DFT results

C6H14N4O6Zn (P-1)
functional: r2SCAN+rVV10
mean Bader charge (Zn): 1.39 e
mean Bader charge (C): 1.22 e
mean Bader charge (O): -1.28 e
mean Bader charge (N): -1.32 e
mean Bader charge (H): 0.30 e